## 4H-SiC (P63mc), (10-10) surface, 8.0 Å film, hydrogen-capped
PBEsol results
calculated Eg: 2.63 eV
lab value: bulk SiC (4H, P63mc): band gap 3.26 eV (indirect)

## (010)-oriented ordered PbS0.6Se0.4 surface (#71), 9.2 Å thick
PBEsol results
electron affinity χ: 3.69 eV

## (100)-oriented CCsNS surface (#62), 15.9 Å thick
revTPSS results
electron affinity χ: 1.02 eV

## CN2Ti3 (#164), O dopant on a N site, substituted fraction x = 1/8
LDA results
remark: doubtful: it includes the strain energy of another functional's geometry
ΔE_sub: -1.76 eV